Calculated properties

| Compound | Symmetry | System | Functional | Remark | Result |
|---|---|---|---|---|---|
| the aqueous cleavage of the B-O bond of B(OH)F-OSi(OH)3 (a cluster model of borosilicate glass) by H3PO4 | - | 3 further explicit waters, etchant at 1 mol/L, associative path | PBE0-D3(BJ)/SMD//B3LYP-D4 | this method missed its lab check | Gibbs energy of the reactant complex relative to the separated reactants (25 °C) 2.6 kJ/mol; Gibbs energy of the second intermediate relative to the separated reactants (adduct, 25 °C) 20.2 kJ/mol |
| bare, unpassivated (10-10) AlN | - | surface Al atom (bonded to 3 N, and to O of the adsorbate; level with the adsorbate-free surface's top heavy atom; Al-N 1.83 to 1.94 Å, Al-adsorbate O 1.90 Å) beside intact adsorbed CoCp(CO)2, adsorbate coverage of 1.08 per nm² | PBEsol ΔSCF on r2SCAN+rVV10 geometries | its lab check passed, but had no case like this | core-level Al 2p3/2 binding-energy shift (relative to the substrate's own line) 1.26 eV |
| alpha-quartz SiO2 | P3221 | Zr on Si's site next to Zr on Si's site, net spin 0 μB at charge 0 and 1 μB at charge -1, in a metastable form at charge -1 | HSE06 hybrid DFT | the same atoms are lower as another defect; the pair isn't bound at some charges; one vibration describes it poorly; such values missed their lab check | Huang Rhys factor (charge 0, from the geometry of charge -1) 73; effective phonon energy (charge 0, along the 0/-1 configuration coordinate) 15 meV; effective phonon energy (charge -1, along the 0/-1 configuration coordinate) 18 meV; emission width at 0 K (hole capture at charge -1) 0.55 eV |
| a 4-atom Ni cluster on hydroxylated monoclinic HfO2(-111), with 2.3 terminal OH and 2.3 bridging OH per nm² | - | lowest flat-lying form | r2SCAN+rVV10 | - | shortest Ni-Ni distance within the cluster 2.24 Å; shortest distance to a surface O atom 1.93 Å; net Bader charge on the cluster 0.33 e; net Hirshfeld spin moment on the cluster 4.1 μB; adhesion energy against the free cluster frozen in this shape (positive if bound) 5.91 eV |
| Co | P63/mmc | step along [0001] on the (10-10) surface, unreconstructed, terrace ending in a close pair of planes, one layer high, from the vicinal (3-1-20) surface with terraces 6.1 Å wide, second lowest-energy edge termination in PBEsol, whose least coordinated atom is Co with 5 neighbours | RPBE on rescaled PBEsol geometries | the same calculation in r2SCAN+rVV10 missed its lab check | step formation energy per period 903 meV; step formation energy per length 221.9 meV/Å |
| a-In-Ga-O (cation ratio In:Ga = 1:5) | - | Ga atom (bonded to 4 O; 3.78 Å from the defect) at an O vacancy holding one H (charge -1; as H on metal; the missing O was bonded to 1 In and 2 Ga; nearest metals Ga at 1.6 Å, In at 1.7 Å, Ga at 2.2 Å, Ga at 3.3 Å and In at 3.4 Å) | LAK on r2SCAN geometries | such values missed their lab check; a learned potential made the glass; metals trap two of the electrons, and in HSE06 such forms are almost never as stable as charge +1; includes a lasting rearrangement of the glass | quadrupole coupling C_Q of ⁷¹Ga -20.0 MHz |
| cubic diamond (C) | - | Mg substitutional neighboring a Be substitutional, charge 0, spin 1, about C3v symmetry, nucleus: C with 3 C at 1.49 to 1.51 Å and 1 Mg at 2.00 Å, with the most spin, mean of 3 alike | PBEsol on HSE06 geometries | - | isotropic ¹³C hyperfine coupling a 39.8 MHz; axial ¹³C hyperfine coupling b (A∥ = a + 2b) 22.0 MHz; net spin on the atom (in its Voronoi cell) 0.381 electrons |
| Mo | Im-3m | Ru-C pair (Ru on Mo's site and interstitial C), 108-site supercell, 3.56 Å apart, sharing 2 host neighbours, C beside 6 Mo | PBEsol on rescaled r2SCAN geometries | not checked against measurements | binding energy (positive if they attract) 0.054 eV |
| beta-Si3N4 | #176 | Si antisite on the N site neighboring a Si antisite on the N site, charge -1, spin 1/2, on the N site with 3 Si at a mean 1.73 Å and the N site with 3 Si at a mean 1.73 Å, about C1 symmetry, nucleus: Si with 3 N at 1.73 Å and 1 Si at 2.19 Å, 3.81 Å from the atom with the most spin | DD-PBE0 on HSE06 geometries | this charge is never the stable one | net spin on the atom (in its Voronoi cell) 0.013 electrons |
| reaction Hf(N(CH3)2)3Cp(g) + SiHCl3(g) → HfSi(s) + 7/2 C2H4(g) + 3 HCN(g) + CH4(g) + 3 HCl(g) | - | - | optB88-vdW//rev-vdW-DF2 | this method missed its lab check, putting depositions too far uphill | electronic reaction energy 9.48 eV; reaction free energy with each gas at 1 bar (200 °C) 2.64 eV; reaction free energy with each gas at 1 bar (300 °C) 1.37 eV; reaction free energy with each gas at 1 bar (400 °C) 0.11 eV |
| single manganese atom on the (100) face of iron | - | - | RPBE | the same calculation in r2SCAN+rVV10 missed its lab check on barriers; functionals disagree on its spin | hopping diffusion barrier in the easiest direction 0.134 eV; barrier for exchange with a surface atom 0.377 eV |
| the reaction NiCl2* → NiCl* + Cl* on Si-terminated NiSi2(111) precovered with 15.6 Si per nm² | - | 1.15 nm² cell | harmonic transition-state theory on r2SCAN+rVV10//rev-vdW-DF2 | the same calculation in rev-vdW-DF2 missed its lab check on clean surfaces' barriers; an adsorbed state may be short-lived | log10 of the backward rate constant in s⁻¹ (300 °C, per site at unit coverages) 8.7 |
| restructured form of amorphous Al2O3 with F | - | recoil ejection of AlF from the surface, 18.28 eV center-of-mass recoil of AlF along the outward normal, with its Al atom 1.40 Å below the highest atom and 3 Al-O bonds to the substrate, cell area 1.11 nm², T = 0 K, one trajectory | r2SCAN molecular dynamics | a learned potential made the glass | largest displacement in the slab (as the AlF comes clear) 0.83 Å |
| BN | #216 | B-site Co, charge 0, spin 1, about Cs symmetry, nucleus: B with 4 N at 1.55 to 1.58 Å, 2.59 Å from the atom with the most spin, mean of 2 alike | HSE06 hybrid DFT | in a test radical the isotropic part was over 25% off the all-electron value | principal ¹¹B hyperfine value (smallest in size) 0.59 MHz; principal ¹¹B hyperfine value (middle in size) 0.82 MHz; principal ¹¹B hyperfine value (largest in size) 4.50 MHz; core-polarization part of the isotropic ¹¹B hyperfine coupling -0.05 MHz |
| Si | - | Sn substitutional neighboring an Au substitutional, charge +1, spin 1, about C3v symmetry, nucleus: Si with 4 Si at 2.36 to 2.37 Å, 5.73 Å from the atom with the most spin, mean of 3 alike | r2SCAN on HSE06 geometries | the ground state is unsure; the isotropic part lacks core polarization | isotropic ²⁹Si hyperfine coupling a -6.74 MHz; axial ²⁹Si hyperfine coupling b (A∥ = a + 2b) -1.66 MHz |
| Aurivillius-phase SrBi2Ta2O9 | #36 | Ar interstitial defect | HSE06 hybrid DFT | the carriers may be the host's own; a lower state may be missing; the guest may have taken a host atom's site; the host's gap is unsure; this method missed its lab check | transition level above valence band (+2/0) 1.81 eV; transition level below conduction band (+2/0) 1.95 eV |
| 4H-SiC | #186 | C-site vacancy neighboring C-site O, hk configuration on the C sublattice, M = 0 μB (q = 0) and 1 μB (q = -1), metastable geometry in the 0 charge state | DD-r2SCAN | such values missed their lab check | vertical emission energy if radiative (electron capture at charge 0) 0.06 eV; vertical photoionization energy (electron release from charge -1) 0.82 eV; vertical emission energy if radiative (hole capture at charge -1) 2.69 eV; vertical photoionization energy (hole release from charge 0) 3.45 eV |
| CHCHCC on the (001) face of Al/Cu-terminated η2-CuAl in the b < c < a setting | - | - | rev-vdW-DF2 | - | shortest bond from adsorbate C to surface Al 2.00 Å; longest C-C bond length within the adsorbate 1.42 Å; C-H bond length within the adsorbate 1.10 Å |
| hydroxylated β-Ga2O3(010) surface with 5.8 terminal and 5.8 bridging OH groups per nm² | - | surface Ga atom (bonded to 5 O, and to O of the adsorbate; 1.7 Å below the adsorbate-free surface's top heavy atom) beside reacted HCOOH (split into CHO2 (on Ga) and H (on O)), adsorbate coverage of 0.73 per nm² | HSE06 ΔSCF on r2SCAN+rVV10 geometries | its lab check passed, but had no case like this; its calibration, in a metal, may not carry over; other products may be lower | core-level Ga 2p3/2 binding energy (from the vacuum level of the adsorbate-free surface, calibrated to one measured line) 1122.63 eV |
| Pd | Fm-3m | I trapped at a vacancy, I next to 12 Pd, including the vacancy's formation, I taken from I2 gas | r2SCAN meta-GGA | not checked against measurements; run without spin, though r2SCAN would give the crystal moments | solution energy (without zero-point energy) 0.56 eV; solution energy (with zero-point energy) 0.57 eV |
| O vacancy with added 2 H near the interface of amorphous Al2O3 on ZnO(11-20) | - | located in ZnO, interface 1 at a distance of 0.5 Å | r2SCAN meta-GGA | one site in one model; the passivant doesn't stay bonded at the defect; a nearby site is lower; a lower state of another sort isn't counted; not checked against measurements | binding energy (positive if bound) relative to 2 free H atoms (Fermi level at the VBM of ZnO) 7.33 eV |
| Si2H6(ads) → SiH3SiH2(ads) + H(ads) on CoSi2(111) (Si termination, Co precoverage 5.4 nm⁻²) | - | surface cell area 1.12 nm² | harmonic transition-state theory on optB88-vdW//rev-vdW-DF2 | the same calculation in rev-vdW-DF2 missed its lab check on clean surfaces' barriers; no saddle was found on the path; may be too fast, as any rise to the separated fragments isn't counted; a reactant or product has no intact minimum | log10 of the backward rate constant in s⁻¹ (300 °C, per site at unit coverages) 9.8 |
| a Si dangling bond (backed by three Si) near the interface of SiO2 on Si(001) | - | 0.7 Å into the Si from interface 2, total charge 0, reaction: Si-F + H2O → Si-OH + HF | r2SCAN+rVV10 + transition-state theory with a kT/h prefactor | one path at one site in one model; not checked against measurements | log10 of the zero-point-corrected forward rate per second (at 125 °C) -0.1; log10 of the zero-point-corrected forward rate per second (at 400 °C) 5.4; log10 of the zero-point-corrected reverse rate per second (at 125 °C) 2.8; log10 of the zero-point-corrected reverse rate per second (at 400 °C) 7.1 |
| C interstitial near the nitrided SiO2/4H-SiC interface on the polar faces | - | 0.4 Å into the 4H-SiC from interface 1, the Si face, (0001), of 4H-SiC against nitrided SiO2, bonded to 4 Si at charge +2, bonded to 4 Si at charge -2 | HISS | one site in one model; the defect moves or rebonds away from this site; a charge may be bound only by the small cell; its depth differs with its charge; the same calculation in HSE06 missed its lab check | transition level above valence band of 4H-SiC (+2/+1) 0.82 eV |
| cubic SrTiO3 (Pm-3m) doped with Ge on 12.5% of the Ti sites (2.1×10²¹ cm⁻³) | - | non-SOC calculation, ordered array of neutral impurities, host at its undoped r2SCAN lattice constants | LAK on r2SCAN geometries | not checked against measurements | number of free carriers per dopant in the host's bands 0.00 |
| the reaction N2H4* → 2 NH2* on Ir(211) precovered with 1.6 acac per nm² | - | 1.82 nm² cell, acac: acetylacetonate | RPBE//rev-vdW-DF2 | the layer has a lower arrangement that the search missed; the layer rearranges into a higher form than its reference, and a lower one may exist; the search may have missed a lower arrangement of the layer | reverse activation barrier from the separately adsorbed products 2.12 eV |
| monoclinic ZrO2 | P21/c | vanadium (V, which isn't a vacancy) on Zr's site, charge 0, spin 1/2, about C1 symmetry, nucleus: O with 1 V at 1.90 Å and 2 Zr at 2.09 to 2.10 Å, 1.9 Å from the atom with the most spin | HSE06 hybrid DFT | - | principal ¹⁷O hyperfine value (smallest in size) -5.02 MHz; principal ¹⁷O hyperfine value (middle in size) 7.08 MHz; principal ¹⁷O hyperfine value (largest in size) 9.10 MHz; core-polarization part of the isotropic ¹⁷O hyperfine coupling -0.91 MHz |
| reaction Rh(MeCp)(chd)* + O* → Rh(MeCp)* + cyclo[CH(O)CHCH2CH2CHCH]* on Rh(211) precovered with 7.9 O per nm² | - | 1.78 nm² cell, chd: 1,3-cyclohexadiene | r2SCAN+rVV10//rev-vdW-DF2 | the same calculation in rev-vdW-DF2 missed its lab check on clean surfaces' barriers; the layer rearranges into a higher form than its reference, and a lower one may exist; an adsorbate's ring lies on the surface, and has nearly left its metal; the energy of spin polarization is rev-vdW-DF2's; the barrier may be too low, as DFT didn't follow the whole path; an earlier saddle may be higher; the slab's lower magnetic state isn't used | activation barrier from the separately adsorbed reactants 1.21 eV |
| amorphous In-Ga-Zn oxide (In:Ga:Zn = 1:1:4) | - | O atom (bonded to 2 In and 2 Zn; 3.34 Å from the defect) at an O vacancy holding one H (charge +1; as H on metal; the missing O was bonded to 1 In and 3 Zn; nearest metals Zn at 1.8 Å, Zn at 1.8 Å, Zn at 2.0 Å, In at 2.4 Å and Ga at 3.6 Å) | HSE06 on r2SCAN geometries | such values missed their lab check; a learned potential made the glass | quadrupole coupling C_Q of ¹⁷O -1.92 MHz |
| SiCl3* → SiCl2* + Cl* on Si/Ti-terminated Ti5Si3(0001) | - | - | harmonic transition-state theory on optB88-vdW//rev-vdW-DF2 | the same calculation in rev-vdW-DF2 missed its lab check on barriers; the program warned about an electronic state; the barrier may be too low, as DFT didn't follow the whole path | log10 of the forward rate constant in s⁻¹ (200 °C) 6.8; log10 of the forward rate constant in s⁻¹ (300 °C) 7.8; log10 of the forward rate constant in s⁻¹ (400 °C) 8.6; log10 of the backward rate constant in s⁻¹ (300 °C, per site at unit coverages) -5.0 |
| superlattice of alternating (111) layers of perovskite CaTiO3 and CaHfO3 | - | 2/2 superlattice, fully relaxed, space group Pc, pseudocubic axes with a ≤ b ≤ c | DFT-LDA | the same calculation in r2SCAN+rVV10 missed its lab check | soft-mode frequency along a 95 cm-1; soft-mode frequency along b 126 cm-1; soft-mode frequency along c 126 cm-1; soft-mode share of the ionic permittivity along a 0.14; soft-mode share of the ionic permittivity along b 0.12; soft-mode share of the ionic permittivity along c 0.12 |
| Ge | - | Sn substitutional neighboring a N substitutional, at the measured lattice, charge +1, C3v symmetry, local vibrational mode: the highest of 2 | RPBE | - | harmonic wavenumber (64-site cell, one k-point) 418 cm-1 |